DFT results

Crystal  Symmetry  System  Theory  Result
LaFe3Ge2  P63/mmc  Ga substituting for Ge, 1 in 12  DFT-PBEsol  mean density of states in a window of roughly ±0.4 eV centred on EF 0.850 states/eV per atom; spin polarization around the Fermi energy -24.40 %; net spin magnetisation per cell 28.14 Bohr magnetons; maximum site-projected spin moment 2.472 Bohr magnetons
Mg3In2Ge3N8  P-4, no. 81  magnesium-site sodium (Na_Mg) (site 1 of 2), 1/6 substitution  DFT-PBEsol  substitution energy E_sub 3.11 eV
SrLa2Ag  P4mm, no. 99  neutral strontium vacancy defect (Vac_Sr), 32-site supercell, all Δμ = 0 relative to the elemental phases  DFT-PBEsol  formation enthalpy 1.23 eV
Mg2RuPt9  P4/mmm, no. 123  platinum-site silver (Ag_Pt) (site 3 of 4), 1/18 substitution  OFR2  mean density of states in a window of roughly ±0.4 eV centred on EF 0.937 states/eV per atom